compound & case & functional & remark & result \\
\hline
gas-phase reaction Mo(NMe2)4 → Mo(NMe2)3 + NMe2 & - & CCSD(T)//PBE0-D3(BJ) & not checked against measurements & bond dissociation enthalpy at 298 K 302.1 kJ/mol \\
gas-phase dissociative ionization e⁻ + GeMe3 → GeMe2 + CH3⁺ + 2 e⁻ & - & CCSD(T)//ωB97X-D3(BJ) & not checked against measurements; a structure keeps a stray imaginary mode & thermochemical threshold energy at 0 K 11.86 eV \\
the gas-phase dissociative electron attachment e⁻ + nOctSH → CH3CH2CH2CH2CH2CH2CH2 + CH2SH⁻ & parent molecule: 1-octanethiol & CCSD(T)//ωB97X-D3(BJ) & not checked against measurements & thermochemical threshold energy at 0 K 2.99 eV \\
bare W(110) & reaction [C3H7O]* + Mo(CO)6 → [C3H7O]Mo(CO)5* + CO at a full inhibitor layer of isopropanol (bound by iPrOH → C3H7O* + ½ H2; 4.0 per nm²), less one molecule per cell,, 1.48 nm² cell & rev-vdW-DF2//r2SCAN+rVV10 & not checked against measurements; other bonds change too & reaction energy (from the separated reactants to the adsorbed products) -2.83 eV; reaction energy (from the separated reactants to the separated products) -2.72 eV \\
two-atom system of uncharged Mo and Tc in free space & lowest electronic state found, relative to the separate atoms & scalar-relativistic r2SCAN & not checked against measurements & interaction energy (0.7 Å apart) 878.3 eV; interaction energy (0.8 Å apart) 520.2 eV; interaction energy (0.9 Å apart) 303.3 eV \\
individual N2 molecule on an unsupported, one-atom-thick h-BN membrane perforated by removing one six-atom ring, with each of the 6 rim atoms bonded to one hydrogen atom & at the transition state for passing through & r2SCAN+rVV10 & - & harmonic wavenumber of the guest with the sheet held still (highest mode) 2442 cm-1; harmonic wavenumber of the guest with the sheet held still (2nd highest mode) 231 cm-1; harmonic wavenumber of the guest with the sheet held still (3rd highest mode) 221 cm-1; harmonic wavenumber of the guest with the sheet held still (4th highest mode) 135 cm-1; harmonic wavenumber of the guest with the sheet held still (5th highest mode) 127 cm-1 \\
gas-phase dissociation HfF4(py)⁺ (in loosely held pieces) → HfF3(py) + F⁺ & py: pyridine & ωB97M-V//ωB97X-D3(BJ) & not checked against measurements & dissociation energy at 0 K 14.07 eV \\
amorphous multicomponent oxide with In, Ga and Zn cations in a mole ratio of 2:1:1 & O atom (bonded to 2 In and 1 Ga; 3.07 Å from the defect) at interstitial H (charge +1; as a hydroxyl; nearest metals Zn at 2.3 Å, Ga at 2.4 Å, Zn at 2.9 Å, Zn at 3.0 Å and In at 3.0 Å) & HSE06 on r2SCAN geometries & such values missed their lab check; a learned potential made the glass; the structure isn't a minimum in HSE06 & quadrupole coupling C_Q of ¹⁷O 6.06 MHz \\
dissociative ionization of gaseous RuCl2(CO)2 by electron impact to give RuCl2(CO) + CO⁺ + 2 e⁻ & - & r2SCAN-D4//ωB97X-D3(BJ) & not checked against measurements & thermochemical threshold energy at 0 K 15.73 eV \\
Ge-doped m-Hf0.5Zr0.5O2 (P21/c), 6.25 cat% Ge & stress-free, one quasi-random Hf15Zr15Ge2O64 cell & DFT (LDA) & not checked against measurements & shortest edge of the pseudocubic cell 5.054 Å; middle edge of the pseudocubic cell 5.114 Å; longest edge of the pseudocubic cell 5.253 Å \\
aqueous cleavage of the Si-O bond of Si(CH3)3-OSi(OH)3 (a cluster model of a silylated oxide or low-k film) by H2O2 (keeping its O-O bond) & 3 further explicit waters, etchant at 1 mol/L, associative path & PBE0-D3(BJ)/SMD//B3LYP-D4 & this method missed its lab check; the change with temperature is unreliable & log10 of the Eyring rate per bond in s⁻¹ (80 °C, 1 mol/L of etchant) -9.3 \\
adsorbed H atom on CO-precovered Ru(0001), CO precoverage 9.8 × 10¹⁴ cm⁻² & 1.02 nm² cell & rev-vdW-DF2 & this method missed its lab check on clean surfaces & formation energy (against H2(g)) -0.50 eV; change in adsorption energy from the clean surface (positive if weaker) 0.11 eV \\
interstitial F at the coincidence interface of Si-terminated CoSi2(111) with bcc Ta(110) & one solute atom per 1.22 nm², matched at 5:8 surface cells, rotated by 24.7°, Ta strained by 0.5% and -1.5% & DFT-r2SCAN & not checked against measurements; an idealized interface, with no sites tried inside the Ta & segregation energy from an interstitial site in bulk CoSi2 (negative if bound) (most stable site) -2.36 eV \\
O vacancy near the interface of the (001) face of monoclinic HfO2 on amorphous SiO2 & 0.7 Å into the monoclinic HfO2 from interface 1, total charge +1, reaction: H in the O vacancy → the vacancy + H on a nearby anion & DFT-r2SCAN & one path at one site in one model; the end is hardly a minimum; only H's modes are counted; not checked against measurements & zero-point correction to the forward barrier (with hydrogen) 0.049 eV; zero-point correction to the forward barrier (with deuterium) 0.035 eV; zero-point correction to the reverse barrier (with hydrogen) -0.044 eV; zero-point correction to the reverse barrier (with deuterium) -0.031 eV; zero-point correction to the reaction energy (with hydrogen) 0.093 eV; zero-point correction to the reaction energy (with deuterium) 0.066 eV \\
gaseous IO⁺ & triplet, cation of: iodine monoxide & r2SCAN-D4//ωB97X-D3(BJ) & the singlet is spin-contaminated, so the true gap is probably about twice this & electronic energy of the singlet relative to the triplet 0.36 eV \\
Sc in place of Al paired with Sc in place of Al at the 180° domain wall on (10-10) in wurtzite AlN & the zigzag inversion boundary IDB*, charge 0, defect at (0.333, 0.667, 0) and (0.333, -0.333, 0) of the non-polar parent's cell, one defect per 93 Å² of wall, wall moving held flat & r2SCAN+rVV10 & not checked against measurements & barrier for the wall to step through the defect (easier direction) 2.979 eV; barrier for the wall to step through the defect (harder direction) 3.180 eV; highest overall climb for the wall to pass the defect (easier direction) 3.209 eV; highest overall climb for the wall to pass the defect (harder direction) 3.249 eV; barrier for the same area of wall without the defect 3.109 eV \\
Si–C acid hydrolysis by H3O⁺(aq) in SiC or SiCO modeled as a Si(OH)F2-CH2SiH3 cluster & 3 further explicit waters, etchant at 1 mol/L, associative path & ωB97M-V/SMD//B3LYP-D4 & this method missed its lab check; a structure keeps a stray imaginary mode; probably too high, as the hydronium must stay beside the bond & electronic energy of the intermediate relative to the separated reactants (adduct) -16.5 kJ/mol \\
gaseous BH(OH)⁻ & singlet, anion of: hydrido(hydroxo)boron & ωB97X-D3(BJ) & - & B-H distance (center to ligand) 1.253 Å; B-O distance 1.413 Å; H-B-O angle 106 degrees \\
amorphous In-Ga mixed oxide with a molar In-to-Ga ratio of 1:1 & O atom (neighbours Ga at 1.81 Å (which has 4 O), In at 2.06 Å (6 O), In at 2.30 Å (6 O); 2.9 Å from the defect) at an O vacancy (charge 0; the missing O was bonded to 1 In and 2 Ga; nearest metals Ga at 1.6 Å, In at 2.2 Å, Ga at 3.1 Å, Ga at 3.7 Å and In at 3.8 Å), 1 eV broadening, energy scale calibrated to ZnO's measured peak & r2SCAN with a full core hole & not checked against measurements; a learned potential made the glass & peak cross-section of the O K-edge absorption (1st of 3 peaks) 1.31 Mb; peak cross-section of the O K-edge absorption (2nd of 3 peaks) 0.87 Mb; peak cross-section of the O K-edge absorption (3rd of 3 peaks) 0.42 Mb \\
amorphous Ta2O5 film surface with an areal OH density of 4.7/nm² & MoO2Cl2 adsorbed on a full inhibitor layer of ethanol (bound by EtOH + OH* → C2H5O* + H2O; 4.7 per nm²), less one molecule per cell,, 1.27 nm² cell & transition-state theory on optB88-vdW//r2SCAN+rVV10 & not checked against measurements; one patch of a glass that a learned potential made; the slab has a lower form; with estimated vibrations & Arrhenius activation energy of molecular desorption (400 °C) 1.14 eV; log10 of the rate constant of molecular desorption in s⁻¹ (250 °C) 7.8; log10 of the rate constant of molecular desorption in s⁻¹ (400 °C) 10.3; log10 of the rate constant of molecular desorption in s⁻¹ (550 °C) 11.8 \\
clean (110)-oriented RuAl surface & surface Ru atom (bonded to H, 6 Al and 4 Ru, and to C of the adsorbate; 0.1 Å above the adsorbate-free surface's top heavy atom) beside reacted SiMe3F (split into C2H6FSi (on Ru) and CH3 (on Ru)), coverage 1.00 per nm² & r2SCAN+rVV10 & other products may be lower & bond length Ru-H 1.81 Å; shortest bond length Ru-Al 2.56 Å; longest bond length Ru-Al 2.66 Å; shortest bond length Ru-Ru 2.85 Å; longest bond length Ru-Ru 3.03 Å; bond length Ru-C (to the adsorbate) 2.29 Å \\
Cl2(ads) on TiN(111) with NH termination, one NH on every next nitrogen lattice site & coverage 1.08 per nm², reacted: split into 2 × Cl (on Ti), 1 Cl-Cl bond opened & r2SCAN+rVV10 & not checked against measurements; an idealized termination & reactive adsorption energy from the gas (negative if exothermic) -3.44 eV \\
reaction Hacac* → acac* + H* on Al/Rh-terminated RhAl(110) & Hacac: acetylacetone (enol), acac: acetylacetonate & rev-vdW-DF2 & this method missed its lab check & activation barrier from the adsorbed reactant 0.37 eV; energy of the transition state relative to the gas-phase reactant -0.83 eV \\
interstitial O near the interface of amorphous HfO2 on amorphous In3GaZn2O8 & 5.9 Å into the amorphous HfO2 from interface 1, bonded to 2 Hf + 1 O at charge +2, bonded to 3 Hf at charge -2 & TASK & one site in one model; one charge is only metastable; the same calculation in HSE06 missed its lab check & transition level above valence band of amorphous In3GaZn2O8 (+1/0) -2.55 eV \\